Computed values

compound; symmetry; system; functional; remark; result
HfZrO₄; Pc; N–Sr defect pair (N_O–Sr_Hf), polar orthorhombic phase, Hf and Zr in alternate (001) planes, charge +1, on the O site with 2 Hf at 2.04 to 2.13 Å and 1 Zr at 2.17 Å, atom: O with 1 N at 1.46 Å, 1 Hf at 2.10 Å, 1 Zr at 2.31 Å and 1 Sr at 2.49 Å, 1.5 Å from the defect; PBEsol ΔSCF on r2SCAN geometries; such values missed their lab check; "O 1s BE shift referenced to the same crystallographic site in the pristine host 2.34 eV; O 1s XPS chemical shift vs. the mean of all oxygen sites in the defect-free crystal 2.12 eV"
Pd₃Be; Cmcm; -; r2SCAN meta-GGA; not checked against measurements; "spin-summed Fermi surface area 25.6 Å⁻²; Fermi velocity averaged over the Fermi surface 7.06 ×10⁵ m/s; Fermi-level DOS per atom 0.304 states/(eV atom)"
the aqueous cleavage of the Ge-Si bond of GeH(SiH3)2-SiH3 (a cluster model of SiGe) by water (helped by NH3); -; 3 further explicit waters, etchant at 1 mol/L, direct path with no adduct; ωB97M-V/C-PCM//B3LYP-D4; this method missed its lab check; "reactant-complex free energy at 25 °C, referenced to the free reactants 34.5 kJ mol⁻¹; ΔG_TS1 vs. isolated reactants (Ge-O forms, Ge-Si breaks, H transfer, 25 °C) 182.9 kJ mol⁻¹; relative free energy of the post-cleavage intermediate carrying a new group on its center (25 °C, sum of isolated reactants set to zero) 159.3 kJ mol⁻¹; ΔG of TS2 vs. separated reactants (H transfer, 25 °C) 166.6 kJ mol⁻¹; Gibbs free energy change from the separated reactants to the product complex at 25 °C 46.9 kJ mol⁻¹"
C_Si near the nitrided SiO₂/4H-SiC(112̄0) heterointerface; -; 2.3 Å into 4H-SiC from interface 1, site bonded to 3 C + 1 N; r2SCAN meta-GGA; "one site in one model; shallow levels aren't counted"; energetically favoured defect charge q throughout the energy gap of 4H-SiC 0.00 e
hexagonal La₂O₃; P3̄m1; Al–N defect pair (Al_La–N_O), charge +2, at a 4-fold site of O, C1 symmetry, local vibrational mode: the highest of 5, mainly a stretch of O-N; RPBE at r2SCAN's lattice; its lab check passed, but had no case like this; wave number within the harmonic approximation 1005 cm-1
hydroxylated monoclinic HfO₂(1̄11) surface (2.3 terminal OH/nm², 2.3 bridging OH/nm²); -; "C atom (in C6H19N3OTa; bonded to 3 H and N; one of 6 alike) of the adsorbed product of the step O-Ta(NMe2)4* + H2O → O-Ta(NMe2)3(OH)* + HNMe2 (earlier: Ta(NMe2)5 binds at O-H and loses NMe2 as HNMe2), at a coverage of 0.76/nm²"; PBEsol ΔSCF on r2SCAN+rVV10 geometries; "its lab check passed, but had no case like this; the product may have lower forms"; C 1s core-level binding energy (CLBE, from the surface's pre-adsorption vacuum level, aligned to one measured peak) 290.44 eV
dissociation of adsorbed SiF₂CH₃ into adsorbed SiFCH₃ and adsorbed F on the Si-terminated (021) surface of ZrSi₂ (c < a < b setting); -; -; rev-vdW-DF2; -; "silicon-fluorine distance in the activated complex (bond being broken) 2.47 Å; imaginary frequency of the transition state (magnitude, rigid slab) 166 cm-1; net Bader charge of the adsorbate at the transition state -0.78 e; ΔZPE‡ (forward) -0.04 eV"
H_i near a-Al₂O₃ on β-Ga₂O₃(2̄01); -; within amorphous Al₂O₃, 4.2 Å off interface 2, attached to 1 O in charge state q = +1, to 2 Al in charge state q = -1; HSE06 hybrid DFT; one site in one model; "net spin moment of the cell at charge 0 1 Bohr magnetons; IAO partial charge on H (charge state 0) 0.07 e; largest atomic Hirshfeld spin population, on H, charge state 0 0.52 Bohr magnetons"